Calculated properties

Formula, Space group, Case, Method, Remark, Result
tetragonal CuNiTi, #107, -, GGA-PBE, -, density of states within about 0.2 eV of the Fermi energy 0.488 states/eV per atom; average band velocity magnitude at EF 3.480 10⁵ m/s
HfTi3N4, C2/m, "(010) surface, 7.7 Å film", r²SCAN, doubtful: it includes the strain energy of another functional's geometry, surface formation energy 2.99 J/m^2
monoclinic AlInO₃, #12, "(100) face, 6.3 Å film", PBE0@PBE, -, calculated band gap Eg 4.93 eV
orthorhombic SnSiO₄, #20, -, GGA-PBE, -, cell parameter a 7.419 Å; lattice parameter b 7.435 Å; c-axis lattice parameter 7.568 Å; density 3.354 g/cm3; mean NN distance 1.700 Å; average distance between Sn and its 4 nearest neighbours 1.952 Å
tetragonal Al₂CuCo, #123, "neutral vacancy on the cobalt sublattice, 32-atom cell, from the pure elements", GGA-PBEsol, -, formation enthalpy 1.02 eV
potassium chloride, -, "(001) film, about 12 Å thick", GGA-PBEsol, -, electron affinity χ 1.21 eV
strontium disilicide, -, "(001) film, about 8 Å thick, with Pb for the outermost Si", GGA-PBEsol, -, vacuum work function 3.70 eV
trigonal ZnMg₃O₄, #156, "(112̄0) face, 6.6 Å film", WC, -, ionization energy 5.40 eV
BaSrO2, P4/mmm, "(110) surface, 10.7 Å film", revPBE, doubtful, calculated band gap Eg 2.66 eV
4H-SnS2, P63mc, "sheet, 2 layers", LDA, -, cleavage energy Ecl 0.17 J/m^2
cubic cesium hexaiodostannate(IV), #225, "(111) face, 6.7 Å film", PET-MAD-S 1.6 (machine-learned potential), -, surface formation energy 0.07 J/m^2
trigonal Ge₁₁Si, #156, -, GGA-PBEsol, -, formation energy per atom 0.01 eV/atom
Sn2SiGe3, P3m1, "In substituting for Sn (next to 4 Ge), 1 in 8", LDA, doubtful: it includes the strain energy of another functional's geometry, energy of substitution 0.25 eV
rhombohedral GaInTe₂, #166, "(112̄0) face, 8.5 Å film", GGA-PBE, -, density of states within about 0.2 eV of the Fermi energy 0.405 states/eV per atom
monoclinic Sn₃Si, #8, -, vdW-DF-C09, -, average volume per atom 31.6 Å^3/atom
TaVH, Fdd2, -, GGA-PBE, -, average volume per atom 11.4 Å^3/atom